Computed values

When a Si vacancy (charge -2; 8.9 Å into the Si0.75Ge0.25 from the interface; nearest its centre are Si at 1.2 Å, Si at 2.1 Å and Si at 2.1 Å) in a stack of SiO₂/strained-Si₀.₇₅Ge₀.₂₅(001) (in-plane lattice constant of Si) is calculated with PBEsol on HSE06 geometries (remark: atoms' shifts narrowly missed their lab check; one small model of the interface; the alloy is an ordered stand-in), the defect-induced initial-state Ge 2p CLS of a single atom at 3.9 Å from the centre of the defect is -0.60 eV and the defect-induced initial-state Si 2p CLS of a single atom at 4.4 Å from the centre of the defect is -0.44 eV.